Q: What does r2SCAN+rVV10 give for CaC2-III (space group No. 12)?
A: The net magnetization is 0.0 Bohr magnetons per atom.

Q: What does r2SCAN meta-GGA give for tetragonal Fe5Ni2 (space group No. 139) (remark: the magnetic order is undecided)?
A: The net magnetization is 2.2 Bohr magnetons per atom.

Task: estimate the r2SCAN+rVV10 result for Mg3Ag2 (space group I4/mmm).
Answer: net magnetization 0.0 Bohr magnetons per atom

Task: estimate the r2SCAN meta-GGA result for Y6Ir2O (space group C2/m).
Answer: net magnetization 0.0 Bohr magnetons per atom

Task: estimate the r2SCAN meta-GGA result for orthorhombic Nb3C (space group No. 59).
Answer: net magnetization 0.0 Bohr magnetons per atom

Q: What does r2SCAN meta-GGA give for CoAs2 (space group P21/c)?
A: The net magnetization is 0.0 Bohr magnetons per atom.

Task: estimate the r2SCAN+rVV10 result for orthorhombic CsLaCdTe3 (space group No. 63).
Answer: net magnetization 0.0 Bohr magnetons per atom

Task: estimate the r2SCAN+rVV10 result for tetragonal Hf5Bi4 (space group No. 87).
Answer: net magnetization 0.2 Bohr magnetons per atom

Task: estimate the r2SCAN meta-GGA result for triclinic Na4Bi2O5 (space group No. 2).
Answer: net magnetization 0.0 Bohr magnetons per atom

Task: estimate the r2SCAN meta-GGA result for orthorhombic Ag2Se.
Answer: net magnetization 0.0 Bohr magnetons per atom

Q: What does r2SCAN meta-GGA give for Sc3Fe (space group Cmcm)?
A: The net magnetization is 0.0 Bohr magnetons per atom.

Task: estimate the r2SCAN meta-GGA result for Ti2IrGa3 (space group P63/mmc).
Answer: net magnetization 0.3 Bohr magnetons per atom

Q: What does r2SCAN+rVV10 give for monoclinic Ag2CdSiTe3S (space group No. 8)?
A: The net magnetization is 0.0 Bohr magnetons per atom.

Q: What does r2SCAN+rVV10 give for orthorhombic Pr3Sb2Te (space group No. 71) (remark: 4f moments left out)?
A: The net magnetization is 0.0 Bohr magnetons per atom.

Task: estimate the r2SCAN meta-GGA result for rhombohedral Ti5Au2C3 (space group No. 166).
Answer: net magnetization 0.0 Bohr magnetons per atom

Task: estimate the r2SCAN meta-GGA result for tetragonal ordered CdSe0.8S0.2 (space group No. 82).
Answer: net magnetization 0.0 Bohr magnetons per atom

Q: What does r2SCAN meta-GGA give for orthorhombic TlMnCl3 (space group No. 62)?
A: The net magnetization is 0.0 Bohr magnetons per atom.

Task: estimate the r2SCAN+rVV10 result for orthorhombic K2AgTaTe4 (space group No. 70).
Answer: net magnetization 0.0 Bohr magnetons per atom

Task: estimate the r2SCAN+U result for rhombohedral NiCO3 (space group No. 167).
Answer: net magnetization 0.0 Bohr magnetons per atom

Task: estimate the r2SCAN meta-GGA result for tetragonal Li3CdTl2 (space group No. 123).
Answer: net magnetization 0.0 Bohr magnetons per atom

Q: What does r2SCAN meta-GGA give for trigonal RaSr2MgSi2O8 (space group No. 164)?
A: The net magnetization is 0.0 Bohr magnetons per atom.

Task: estimate the r2SCAN meta-GGA result for hexagonal ordered Hf0.5Zr0.5Pt3 (space group No. 194).
Answer: net magnetization 0.0 Bohr magnetons per atom

Task: estimate the HSE06 hybrid DFT result for trigonal ZrGe2O6 (space group No. 162).
Answer: net magnetization 0.0 Bohr magnetons per atom

Task: estimate the r2SCAN+rVV10 result for Li2B2S5 (space group C2/c).
Answer: net magnetization 0.0 Bohr magnetons per atom

Q: What does r2SCAN meta-GGA give for MnCo3Ga4 (space group P4/mmm)?
A: The net magnetization is 0.3 Bohr magnetons per atom.

Q: What does HSE06 hybrid DFT give for monoclinic ordered MgSnAs1.5P0.5 (space group No. 5)?
A: The net magnetization is 0.0 Bohr magnetons per atom.

Q: What does r2SCAN meta-GGA give for orthorhombic TiMoN2 (space group No. 59)?
A: The net magnetization is 0.0 Bohr magnetons per atom.

Task: estimate the r2SCAN meta-GGA result for Ag2Ta4O11 (space group R-3c).
Answer: net magnetization 0.0 Bohr magnetons per atom

Q: What does r2SCAN+rVV10 give for monoclinic LiCdInSe3 (space group No. 8)?
A: The net magnetization is 0.0 Bohr magnetons per atom.

Task: estimate the r2SCAN meta-GGA result for Sc6AsS3 (space group P21/m).
Answer: net magnetization 0.0 Bohr magnetons per atom

Task: estimate the HSE06 hybrid DFT result for monoclinic La3RhO6 (space group No. 14).
Answer: net magnetization 0.0 Bohr magnetons per atom

Task: estimate the r2SCAN+rVV10 result for hexagonal NaZn4Sb3 (space group No. 194).
Answer: net magnetization 0.0 Bohr magnetons per atom